When CH₃ on Al/Ru-terminated RuAl(110) is calculated with RPBE//rev-vdW-DF2 (remark: the same calculation in rev-vdW-DF2 missed its lab check on binding energies), the harmonic free energy of adsorption at 10 Pa (200 °C) is -0.37 eV, the harmonic free energy of adsorption at 10 Pa (300 °C) is -0.12 eV and the harmonic free energy of adsorption at 10 Pa (400 °C) is 0.12 eV.